Computed values

formula  case  method  remark  result
amorphous Si3N4 surface with 4.3 NH2 nm⁻² and 4.3 NH nm⁻²  reaction [C4H11N]* + MoO2Cl2 → [C4H11N]·MoO2Cl2 at a full inhibitor layer of butylamine (bound by BuNH2 → C4H11N*; 1.7 per nm²), less one molecule per cell,, 1.16 nm² periodic slab model  r2SCAN+rVV10  one patch of a glass that a learned potential made; the reference layer relaxed to a lower form; the slab has a lower form  reacting Mo-N distance at the transition state 2.78 Å; reacting N-Si distance at the transition state 2.52 Å
a-Al2O3 slab with 7.2 surface OH per nm²  reaction [C4H4N]* + MoO2Cl2 → Cl* + [C4H4N]MoO2Cl at a full inhibitor layer of pyrrole (bound by pyrrole + OH* → C4H4N* + H2O; 2.7 per nm²), 1.11 nm² periodic slab model  r2SCAN+rVV10  one patch of a glass that a learned potential made; the slab has a lower form  reacting Mo-N distance at the transition state 2.50 Å; reacting Cl-Al distance at the transition state 2.42 Å; reacting Mo-Cl distance at the transition state 2.90 Å; reacting N-Al distance at the transition state 1.95 Å
clean (110) surface of molybdenum  reaction Mo(NtBu)2(NMe2)2 → Mo(NtBu)2(NMe2)* + NMe2* (Mo(NtBu)2(NMe2)2 = bis(tert-butylimido)bis(dimethylamido)molybdenum) at a full inhibitor layer of trimethoxy(propyl)silane (bound by Si(nPr)(OMe)3 → SiC5H13O2* + CH2O* + ½ H2; 2.0 per nm²), 1.54 nm² periodic slab model  r2SCAN+rVV10  the inhibitors move aside, over an unknown barrier  shorter reacting Mo-N distance at the transition state 2.35 Å; transition-state Mo-N distance of the reacting pairs, longer of the two 2.91 Å